Computed values

CoPtNi2 (I-4m2) by PET-OMat-S (machine-learned potential) (remark: without LO-TO splitting) => highest phonon wavenumber at q = 0 (without LO–TO splitting) 241 1/cm
In3Se4 (#166), at 4 GPa by HSE06+D3(BJ) => calculated band gap 0.00 eV; vs measured: In3Se4 (phase not stated): optical gap 0.55 eV (approximate, self-doped n-type)
C50H48N6Se2 (#2) by r2SCAN+D3(BJ) => reciprocal of the direction-averaged inverse hole effective mass 2.406 m₀, VRH shear modulus G 3.44 GPa, polycrystalline Young's modulus (Hill) 9.12 GPa, VRH Poisson's ratio 0.326
AsRuSr (#129) by r2SCAN+D3(BJ) => DOS near EF (about ±0.2 eV) 0.611 states/eV per atom, VRH shear modulus G 29.56 GPa, polycrystalline Young's modulus (Hill) 70.30 GPa, C11 126.6 GPa, C12 35.26 GPa, C13 18.37 GPa